DFT results

Crystal & System & Functional & Remark & Result \\
\hline
clean Rh(111) surface & C atom (bonded to H, 2 C and Co; one of 5 alike) of intact adsorbed CoCp(CO)2, coverage = 1.01/nm2 & PBEsol ΔSCF on r2SCAN+rVV10 geometries & its lab check passed, but had no case like this; at best metastable, as a reacted form is lower & binding energy of the C 1s photoemission line (zero at the Fermi level, calibrated using one measured line) 284.20 eV \\
amorphous SiO2 with 4.1 Si-CH3 per nm² & C atom (in C3H6O2; bonded to 3 H and C) of reacted EtCOOH (turned into C4H9O2 (with CH3 from the slab, on Si)), coverage 0.69 per nm² & r2SCAN ΔSCF on r2SCAN+rVV10 geometries & its lab check passed, but had no case like this; one small patch, and a learned potential made the glass; other products may be lower & BE(C 1s) relative to E$_{vac}$ of the surface prior to adsorption (single-line experimental calibration) 289.81 eV \\
half-monolayer (2×1) phase of O in triply coordinated sites on Mo(110) & C atom (in C9H17HfN2; bonded to 3 H and N; one of 4 alike) of reacted HfCp(NMe2)3 (split into C9H17HfN2 (on Mo and O) and C2H6N (on Mo)), coverage = 0.89/nm2 & r2SCAN ΔSCF on r2SCAN+rVV10 geometries & its lab check passed, but had no case like this; other products may be lower & binding energy of the C 1s photoemission line (zero at the Fermi level, calibrated using one measured line) 285.09 eV \\
beta-Si$_{3}$N$_{4}$ (0001) (clean surface) & C atom (in C5H7O2; bonded to O and 2 C, and to N of the surface; one of 2 alike) of reacted acetylacetone (enol) (split into C5H7O2 (on N and Si) and H (on N)), coverage = 0.67/nm2 & r2SCAN ΔSCF on r2SCAN+rVV10 geometries & its lab check passed, but had no case like this; the surface is metastable, as it has a lower form; other products may be lower & BE(C 1s) relative to E$_{vac}$ of the surface prior to adsorption (single-line experimental calibration) 293.13 eV \\
bare Ru(0001) & C atom (in CH3; bonded to 3 H, and to 3 Ru of the surface) of the adsorbed product of the step InMe3 → InMe2* + Me*, coverage 0.99 per nm² & RPBE ΔSCF on r2SCAN+rVV10 geometries & its lab check passed, but had no case like this; the product may have lower forms & binding energy of the C 1s photoemission line (zero at the Fermi level, calibrated using one measured line) 284.19 eV \\
hydroxylated α-Al2O3(0001), with 15.3 bridging OH per nm² & C atom (in CH3AlCl; bonded to 3 H and Al) of the adsorbed product of the step O-H* + AlMe2Cl → O-AlMeCl* + CH4, coverage 0.73 per nm² & r2SCAN ΔSCF on r2SCAN+rVV10 geometries & its lab check passed, but had no case like this; the product may have lower forms & BE(C 1s) relative to E$_{vac}$ of the surface prior to adsorption (single-line experimental calibration) 287.21 eV \\
hydroxylated m-HfO$_{2}$($\bar{1}$11) with terminal and bridging OH coverages of 2.3 and 2.3 nm⁻² & C atom (bonded to H and 2 C; one of 2 alike) of intact adsorbed pyrrole, coverage = 0.76/nm2 & HSE06 ΔSCF on r2SCAN+rVV10 geometries & its lab check passed, but had no case like this & BE(C 1s) relative to E$_{vac}$ of the surface prior to adsorption (single-line experimental calibration) 289.40 eV \\
Si(100)-(2×1), with one H on each dimer atom & C atom (in C13H17HfO; bonded to 3 H and C; 6.1 Å above the adsorbate-free surface's top heavy atom) of the adsorbed product of the step Si-H* + Hf(MeCp)2Me(OMe) → Si-Hf(MeCp)2(OMe)* + CH4, coverage 0.85 per nm² & r2SCAN ΔSCF on r2SCAN+rVV10 geometries & its lab check passed, but had no case like this; the product may have lower forms & BE(C 1s) relative to E$_{vac}$ of the surface prior to adsorption (single-line experimental calibration) 290.71 eV \\
clean W(110) surface & C atom (bonded to H, 2 C and Ru; one of 3 alike) of intact adsorbed (2,4-dimethylpentadienyl)(ethylcyclopentadienyl)ruthenium, coverage = 0.88/nm2 & RPBE ΔSCF on r2SCAN+rVV10 geometries & its lab check passed, but had no case like this; partly dissociated, with a bond stretched by over 18% & binding energy of the C 1s photoemission line (zero at the Fermi level, calibrated using one measured line) 284.65 eV \\
gaseous diethyl ether (Et2O) & C atom (bonded to 2 H, O and C; one of 2 alike), free molecule & r2SCAN ΔSCF on r2SCAN+rVV10 geometries & - & C 1s core-electron binding energy (CEBE) relative to vacuum after calibration to a single measured line 291.99 eV; C 1s BE shift from C with 4 bonded H neighbors in CH$_{4}$ vapor 1.15 eV; initial-state part of BE(C 1s) − BE(1s of C bonded to 4 H in CH$_{4}$ gas) 1.77 eV; C 1s final-state shift (screening part only) vs. C bonded to 4 H in CH$_{4}$(g) -0.62 eV \\
gaseous 1,3-diisopropyltriazene (Htriaz) & C atom (bonded to H, N and 2 C; C-N 1.46 Å, C-C 1.52 to 1.53 Å), free molecule & RPBE ΔSCF on r2SCAN+rVV10 geometries & - & C 1s core-electron binding energy (CEBE) relative to vacuum after calibration to a single measured line 291.63 eV; C 1s BE shift from C with 4 bonded H neighbors in CH$_{4}$ vapor 0.79 eV \\
uncovered (111) face of CoSi$_{2}$ with a terminal silicon–cobalt–silicon trilayer & C atom (in C5O5W; bonded to O and W; one of 5 alike) of reacted W(CO)6 (split into C5O5W (on Co and Si) and CO (on Co)), coverage = 0.91/nm2 & RPBE ΔSCF on r2SCAN+rVV10 geometries & its lab check passed, but had no case like this; other products may be lower & binding energy of the C 1s photoemission line (zero at the Fermi level, calibrated using one measured line) 285.84 eV \\